Computed values

Compound, Space group, System, Functional, Remark, Density of states within about 0.2 eV of the Fermi energy [states/eV per atom]
CdPb, #187, "(112̄0) surface, thickness t = 10.2 Å", PW91, doubtful, 0.464